crystal	symmetry	system	method	remark	surface energy [J/m2]
tetragonal NaBeP(101) slab	#129	13.0-Å-thick slab	sX-LDA	doubtful: it includes the strain energy of another functional's geometry	0.89